Computed values

compound & space group & system & theory & result & expt. \\
\hline
Y$_{2}$GeSiO$_{7}$ & Pm & ε$_{biax}$ = -2% in the (001) plane & DFT (PBE) & volume 13.3 Å³/atom & - \\
BaTiO3 & Amm2 & -1% biaxial strain in the (001) plane & GW (G0W0 from PBE) & computed smallest direct gap 4.374 eV & unstrained BaTiO3 (tetragonal, P4mm): smallest direct gap 3.05 eV (single crystal, 298 K, from k^2 extrapolation, optical absorption edge) \\
silver subfluoride (Ag$_{2}$F) & - & - & revPBE+D3(BJ) & density of states at the Fermi level 0.118 states/eV per atom; shear modulus (Hill average) 25.14 GPa; Young's modulus (Hill average) 69.40 GPa; elastic constant C11 120.6 GPa; elastic constant C12 64.84 GPa; elastic constant C13 79.66 GPa & - \\
MoW$_{2}$GeSi$_{5}$ & Cm & uniaxial strain ∥ [001]: +3%, transverse dimensions constant & DFT (PBE) & density of states within about 0.2 eV of the Fermi level 0.128 states/eV per atom; energy relative to the unstrained cell 14.10 meV/atom; uniaxial stress, positive in tension 10.61 GPa & - \\